First-principles data

beta-silicon nitride, silicon–boron defect pair (Si_N–B_Si), charge +2, C1 symmetry by HSE06 at r2SCAN's lattice → interatomic distance d_B–N from the defect B, averaged over 2 adjacent N atoms 1.450 angstrom